Comparing methods with experiment: density

CS2 (Cmce): calculated: HSE06+D3 1.428 g/cm³; r²SCAN+D4 1.62 g/cm³; rev-vdW-DF2 1.65 g/cm³ | lab: 1.554 g/cm³
TiFeSi (Ima2): calculated: PBE 5.63 g/cm³; BEEF-vdW 5.62 g/cm³ | lab: 5.51 g/cm³ (ordered Fe2P-type superstructure, orthorhombic, X-ray density); 5.57 g/cm³ (ordered Fe2P-type superstructure, orthorhombic, directly measured density)
MnUO4 (Imma): calculated: PBE 7.59 g/cm³; r²SCAN+U+rVV10 7.73 g/cm³; r²SCAN+rVV10 7.89 g/cm³ | lab: 7.57 g/cm³ (X-ray density); 7.38 g/cm³ (directly measured, about 2% below X-ray density)
brucite (Mg(OH)2): calculated: vdW-DF3-opt2 2.41 g/cm³; r²SCAN 2.42 g/cm³; r²SCAN+rVV10 2.47 g/cm³ | lab: 2.4 g/cm³ (293 K)
FeSbTe (P21/c): calculated: r²SCAN 7.91 g/cm³; PBEsol 8.553 g/cm³; HSE06 8.499 g/cm³ | lab: 7.97 g/cm³ (arsenopyrite type, 298 K, X-ray density)
vacancy-ordered double perovskite Tl2ZrCl6 (Fm-3m): calculated: r²SCAN 4.64 g/cm³; r²SCAN+rVV10 4.85 g/cm³; vdW-DF-cx 4.84 g/cm³ | lab: 4.65 g/cm³
TlCl3 (C2/m): calculated: r²SCAN+rVV10 4.66 g/cm³; r²SCAN 4.34 g/cm³; rev-vdW-DF2 4.56 g/cm³ | lab: 4.7 g/cm³ (298 K)
B3 AlAs: calculated: r²SCAN 3.7 g/cm³; PBE 3.593 g/cm³; PBEsol 3.691 g/cm³ | lab: 3.7 g/cm³ (zincblende, 298 K)